Compound & Symmetry & System & Method & Remark & Result \\
\hline
NaMn$_{2}$V$_{2}$(PO$_{4}$)$_{3}$ & No. 15 & - & r2SCAN+U & - & heat of formation -2.46 eV per atom \\
CsCu$_{2}$TaS$_{4}$ & No. 40 & - & r2SCAN+rVV10 & - & bulk modulus B$_{0}$ 27 GPa \\
ThHfO4 & C2/c & - & G0W0 from r2SCAN & - & computed minimum direct gap minus fundamental gap from G0W0, excluding exciton binding 0.04 eV \\
Ba$_{2}$Sc$_{8}$In$_{2}$Ga$_{2}$O$_{3}$ & No. 139 & - & r2SCAN & - & magnetic moment per atom 0.00 Bohr magnetons per atom \\
MgWRuOs(210) surface & No. 216 & - & r2SCAN & - & work function 4.20 eV \\
LiGe4Se & P-3m1 & - & r2SCAN+rVV10 & - & magnetic moment per atom 0.00 Bohr magnetons per atom \\
CdAs$_{2}$O$_{6}$ & No. 162 & - & r2SCAN+rVV10 & - & bulk modulus B$_{0}$ 158 GPa \\
FrLi2Al6Sb3Te6 & P-4m2 & - & r2SCAN & - & magnetic moment per atom 0.00 Bohr magnetons per atom \\
LaIr2Ga3 & Cmcm & - & r2SCAN & - & volumetric mass density 11.09 g/cm3; ΔE vs. competing phases 30 meV/atom; cohesive energy of the solid 5.20 eV per atom; DOS(E$_{F}$) 0.43 per eV per atom \\
KH$_{2}$S$_{3}$ & No. 1 & - & a learned potential, harmonic, on a structure that the potential relaxed and DFT didn't & - & lowest zone-center optical phonon frequency (MLIP, imaginary shown as negative) 39 cm^-1; highest zone-centre mode wavenumber from an ML force field neglecting LO/TO splitting 2610 cm^-1; lowest cell-doubling zone-boundary phonon frequency (MLIP, imaginary modes shown as negative) 22 cm^-1; most negative phonon frequency (MLIP, 0 if no imaginary modes) 0 cm^-1; MLIP maximum phonon frequency 2616 cm^-1; mean phonon frequency ⟨ω⟩ (MLIP) 518 cm^-1 \\
PtVO$_{4}$ & No. 109 & - & HSE06 & - & computed smallest valence-to-conduction band separation at the same k-point 2.38 eV; computed band gap with SOC 2.08 eV \\
ordered MgHf$_{0.5}$Zr$_{2}$Ti$_{0.5}$N$_{4}$ & No. 12 & $\mathrm{H_{i}}$ & r2SCAN & - & H binding energy (one added atom) -1.63 eV; ΔV on adding one H atom 3.1 Å3; change in total magnetization of the cell upon insertion of one H atom 0.00 Bohr magnetons \\
CsLa$_{3}$SnTe$_{3}$(0001) surface & No. 160 & - & r2SCAN & may be polar & surface energy σ 0.36 J/m2 \\
RhIr$_{3}$P$_{2}$ & No. 109 & - & r2SCAN & - & heat of formation -0.57 eV per atom \\
Ni$_{5}$Zn$_{4}$Si$_{2}$ & No. 71 & - & r2SCAN & - & heat of formation -0.31 eV per atom \\
TiW$_{2}$Co$_{9}$ & No. 166 & - & r2SCAN & - & highest magnetic moment on any atom 0.93 Bohr magnetons; magnetization 0.40 T; abs((N_↑ − N_↓)/(N_↑ + N_↓)) at E$_{F}$ 82 %; lowest energy among non-FM spin configurations, referenced to FM 7 meV per magnetic atom \\
MgAl$_{2}$GeP$_{4}$ & No. 82 & - & r2SCAN & - & volume per atom 21.2 Å³ per atom \\
CaBiZnVO$_{6}$ & No. 62 & - & r2SCAN & - & volumetric mass density 5.37 g/cm3; cohesive energy of the solid 5.07 eV per atom \\
MgZnSnO$_{4}$ & No. 91 & - & r2SCAN & - & computed band gap 2.90 eV \\
MgPtGe(20$\bar{2}$1) surface & No. 189 & - & r2SCAN & - & surface energy σ 1.09 J/m2 \\
Pt$_{33}$Te$_{31}$ & No. 160 & - & r2SCAN+rVV10 & - & volumetric mass density 11.99 g/cm3; ΔE vs. competing phases 29 meV/atom; cohesive energy of the solid 4.70 eV per atom; DOS(E$_{F}$) 0.45 per eV per atom \\
Ti$_{20}$Ga$_{7}$Sn$_{8}$ & No. 12 & $\mathrm{N_{i}}$ & r2SCAN & - & N binding energy (one added atom) 2.85 eV; ΔV on adding one N atom -1.6 Å3; change in total magnetization of the cell upon insertion of one N atom -0.28 Bohr magnetons \\
KMo$_{5}$SeS$_{9}$ & No. 2 & - & r2SCAN & - & volumetric mass density 3.92 g/cm3; ΔE vs. competing phases 68 meV/atom; cohesive energy of the solid 4.56 eV per atom; DOS(E$_{F}$) 0.16 per eV per atom \\
Sr$_{5}$PbB$_{2}$N$_{4}$ & No. 139 & - & r2SCAN+rVV10 & - & heat of formation -1.13 eV per atom \\
Cu$_{6}$AuO$_{8}$(010) surface & No. 71 & - & r2SCAN & - & surface energy σ 0.94 J/m2 \\
Ag$_{6}$GaGe & No. 187 & slab: large & r2SCAN & −0.61 eV on another face & r2SCAN E$_{ad}$(COOH) -0.20 eV \\
HfSn$_{2}$O$_{4}$ & No. 135 & - & HSE06 & - & computed smallest valence-to-conduction band separation at the same k-point 2.68 eV \\
Cs$_{6}$Sc$_{8}$O$_{15}$ & No. 12 & - & LDA & - & bulk modulus B$_{0}$ 75 GPa \\
Ge$_{2}$Ru$_{3}$O$_{10}$ & No. 14 & - & r2SCAN & - & heat of formation -1.22 eV per atom \\
LiMg$_{2}$InTe$_{4}$ & No. 82 & - & HSE06+D3 & - & heat of formation -0.83 eV per atom \\
La2Ti3O9 & Cm & (101) surface & r2SCAN & - & surface energy σ 1.15 J/m2 \\
ReRh & No. 62 & - & r2SCAN, from the Fermi surface & - & mean plasma frequency 5.19 eV \\